Formula & Symmetry & System & Theory & Remark & Result & experiment \\
\hline
TaWMoAs3 & R3 & on the lattice of TaWMoP3 & MS-PBEl & - & DOS near E$_F$ (about ±0.2 eV) 0.475 states/eV per atom & - \\
cubic Pd$_3$In & Pm$\bar{3}$m, cubic & (111) in-plane biaxial strain of +0.75% & hybrid DFT (HSE06) & doubtful: the k-mesh, or the interpolation on it, may be too coarse & DOS near E$_F$ (about ±0.2 eV) 0.485 states/eV per atom & - \\
Pd & Fm-3m & +1.2% uniaxial strain along [110] & DFT (r2SCAN) & - & DOS near E$_F$ (about ±0.2 eV) 2.143 states/eV per atom; mean Fermi speed 2.937 10⁵ m/s; unscreened plasma energy averaged over polarisation directions 7.300 eV; orientation-averaged ρλ product 4.489 10⁻¹⁶ Ω m²; total energy per atom referenced to zero strain 0.769 meV atom⁻¹; σ$_{uniaxial}$ (tensile > 0) 1.260 GPa & unstrained Pd (Fm-3m): plasma energy 5.67 eV (from infrared Drude fit, optical) \\
alpha-Ti & - & +1.8% [0001]/[11$\bar{2}$0] shear strain & hybrid DFT (HSE06) & - & DOS near E$_F$ (about ±0.2 eV) 0.569 states/eV per atom; mean Fermi speed 4.193 10⁵ m/s; total energy per atom referenced to zero strain 1.285 meV atom⁻¹; shear stress σ$_s$ 1.278 GPa & - \\